With PBEsol on HSE06 geometries, we obtain for a single vacancy (VGe) in diamond-cubic germanium (at the measured lattice, charge -1, spin 1/2, about Cs symmetry, nucleus: Ge with 4 Ge at 2.45 to 2.49 Å, 2.49 Å from the atom with the most spin, mean of 2 alike) (remark: probably depends on the cell's size; sensitive to the k-mesh; rough, as it's sensitive to the k-mesh; the isotropic part lacks core polarization) an isotropic ⁷³Ge hyperfine coupling a of -7.40 MHz and an axial ⁷³Ge hyperfine coupling b (A∥ = a + 2b) of -1.69 MHz.

Calculations on H in an interstitial position complexed with B incorporated on the Ge sublattice (H_i–B_Ge) in zinc-blende SiGe (F-43m, cubic) (an ordered alloy, charge -1, spin 1/2, about C3v symmetry, nucleus: Ge with 4 Si at 2.40 to 2.41 Å, 5.87 Å from the atom with the most spin, mean of 3 alike) with DD-PBE0 on HSE06 geometries (remark: this charge is never the stable one; probably depends on the cell's size; the isotropic part lacks core polarization) yield an isotropic ⁷³Ge hyperfine coupling a of -21.9 MHz and an axial ⁷³Ge hyperfine coupling b (A∥ = a + 2b) of -0.45 MHz.

With PBEsol on HSE06 geometries, we obtain for H in an interstitial position complexed with N incorporated on the O sublattice (H_i–N_O) in argutite (germania) (charge +1, spin 1/2, about Cs symmetry, nucleus: Ge with 5 O at 1.82 to 2.05 Å and 1 N at 1.90 Å, 1.9 Å from the atom with the most spin, mean of 2 alike) (remark: the isotropic part lacks core polarization) an isotropic ⁷³Ge hyperfine coupling a of 19.4 MHz and an axial ⁷³Ge hyperfine coupling b (A∥ = a + 2b) of 0.35 MHz.